Within DFT-r2SCAN, F2 I4 K2 Nb1 (I4/mmm) is found to have a formation energy per atom of -1.84 eV/atom.
Co3Rh (P63/mmc) was studied in DFT-PBE, where its formation energy per atom equals 0.02 eV/atom.
ordered CoTe0.5Se0.5 (P4mm) was studied in r2SCAN+rVV10, where its formation energy per atom equals -0.10 eV/atom.
K1 O4 Pb1 V1 (P-1) was studied in DFT-r2SCAN, where its formation energy per atom equals -2.21 eV/atom.